DFT results

V_O in low-density a-InGaZnO4 (4.75 g/cm³), 168-atom sample no. 2, Fermi level at the conduction band minimum, against ½O2 | r2SCAN meta-GGA (remark: a learned potential made the glass; not checked against measurements) | ΔEf of the most stable configuration among the sites, q = +2 2.59 eV | ΔEf of the most stable configuration among the sites, q = 0 2.62 eV